Computed values

CaSn(BO3)2 in R-3, No. 148 by r2SCAN+rVV10 -> net moment 0.0 μB/atom
AgScS2 in R3m by r2SCAN+rVV10 -> change of the mean refractive index with pressure 14.79 10⁻³ per GPa, largest acousto-optic figure of merit for longitudinal sound 19.77 10⁻¹⁵ s³/kg, largest Brillouin figure n⁷p²/ρv 1842 10⁻⁹ m² s/kg
SrIr2Ge2 in I4/mmm, element: Ge by PBEsol, harmonic -> root-mean-square displacement of Ge along one axis at 298 K by PBEsol 0.071 Å
calcium metaborate(I) by r2SCAN+rVV10 -> density 2.76 g/cm³, energy above competing phases 26 meV/atom, cohesive energy 6.69 eV/atom; vs experimental value: density = 2.7 g/cm³ (orthorhombic)